Simulation summary

We ran r²SCAN on the (210) surface of Hf3GeO8 (space group P-43m) and found that its surface energy per unit area is 2.08 J m⁻².

We ran r2SCAN+U+rVV10 on the (001) face of Cu3O4 (space group P-1) and found that its surface energy per unit area is 1.09 J m⁻².

When the (105) face of Re4WNbTa4 (space group I4/mmm) is calculated with r²SCAN, the surface energy per unit area is 3.68 J m⁻².

We ran r²SCAN on the (22-1) surface of ZnBe2Te3 (space group Cc) and found that its surface energy per unit area is 0.54 J m⁻².

When the (10-10) face of CdHg4Te5 (space group P3m1) is calculated with r2SCAN+rVV10, the surface energy per unit area is 0.24 J m⁻².

When the (210) face of ZnCu4Zr (space group F-43m) is calculated with r²SCAN, the surface energy per unit area is 1.96 J m⁻².

When the (10-10) face of barium hexafluorosilicate (space group R-3m) is calculated with r2SCAN+rVV10, the surface energy per unit area is 0.53 J m⁻².

We ran r²SCAN on the (001) surface of LiAlB8 (space group Pmn21) and found that its surface energy per unit area is 2.38 J m⁻².

We ran r²SCAN on the (103) face of BiPb3Cd2 (space group I4_1/amd) and found that its surface energy per unit area is 0.32 J m⁻².

We ran r2SCAN+U+rVV10 on the (01-1) surface of TiF4 (space group P1) and found that its surface energy per unit area is 0.20 J m⁻².

When the (101) surface of Tb2S3 (space group Pnma) is calculated with r²SCAN, the surface energy per unit area is 0.65 J m⁻².

We ran r2SCAN+rVV10 on the (0001) face of Sb4Te3Se6 (space group P-3m1) and found that its surface energy per unit area is 0.14 J m⁻².